Simulation summary

| compound | symmetry | system | functional | remark | isotropic ²⁹Si hyperfine coupling a [MHz] | axial ²⁹Si hyperfine coupling b (A∥ = a + 2b) [MHz] |
|---|---|---|---|---|---|---|
| 4H-SiC | P6_3mc | defect pair of a vacant Si site and a S-on-C substitution, 4H polytype, charge -1, spin 1/2, on the hexagonal site of C and the quasi-cubic site of Si, about C1 symmetry, nucleus: Si with 4 C at 1.85 to 1.89 Å, 1.85 Å from the atom with the most spin | PBEsol on HSE06 geometries | the isotropic part lacks core polarization | 21.4 | 0.91 |
| Si | - | Bi at a substitutional site, charge 0, spin 1/2, about Td symmetry, nucleus: Si with 4 Si at 2.35 to 2.36 Å, 5.78 Å from the atom with the most spin, mean of 12 alike | r2SCAN on HSE06 geometries | the cell is far too small for this state; the isotropic part lacks core polarization | -18.7 | -0.14 |
| zinc-blende SiGe | - | defect pair of interstitial O and a P-on-Ge substitution, an ordered alloy, charge 0, spin 1/2, about Cs symmetry, nucleus: Si with 1 P at 2.31 Å and 3 Ge at 2.39 to 2.41 Å, 2.31 Å from the atom with the most spin | DD-PBE0 on HSE06 geometries | this charge is never the stable one; probably depends on the cell's size; sensitive to the k-mesh; the isotropic part lacks core polarization | -26.2 | -3.11 |